{"formula": "a single Ni adatom on Cu(100) under 1.5% of biaxial compression", "xc": "transition-state theory on RPBE with r2SCAN+rVV10's prefactor", "remark": "not checked against measurements; the prefactor is assumed, and may be tenfold off", "atomic exchange rate per path, adatom with surface atom, at 25 °C [s⁻¹]": 0.037, "atomic exchange rate per path, adatom with surface atom, at 100 °C [s⁻¹]": 24, "atomic exchange rate per path, adatom with surface atom, at 250 °C [s⁻¹]": 39000, "atomic exchange rate per path, adatom with surface atom, at 400 °C [s⁻¹]": 2.3e+06}
{"formula": "platinum adatom on rhodium (110)", "xc": "transition-state theory on r2SCAN+rVV10 with PBEsol's prefactor", "remark": "this method missed its lab check on barriers; the slab's magnetism may be an artefact; the prefactor is assumed, and may be tenfold off", "atomic exchange rate per path, adatom with surface atom, at 25 °C [s⁻¹]": 0.010, "atomic exchange rate per path, adatom with surface atom, at 100 °C [s⁻¹]": 7.2, "atomic exchange rate per path, adatom with surface atom, at 250 °C [s⁻¹]": 13000, "atomic exchange rate per path, adatom with surface atom, at 400 °C [s⁻¹]": 800000}
{"formula": "single W adatom on Ta(110) with Zr in a quarter of its top layer", "xc": "transition-state theory on r2SCAN+rVV10", "remark": "not checked against measurements; the slab's magnetism may be an artefact; the added element's arrangement is assumed; the prefactor is assumed, and may be tenfold off", "atomic exchange rate per path, adatom with surface atom, at 25 °C [s⁻¹]": 4.4e-24, "atomic exchange rate per path, adatom with surface atom, at 100 °C [s⁻¹]": 7.1e-17, "atomic exchange rate per path, adatom with surface atom, at 250 °C [s⁻¹]": 1.2e-08, "atomic exchange rate per path, adatom with surface atom, at 400 °C [s⁻¹]": 0.00041}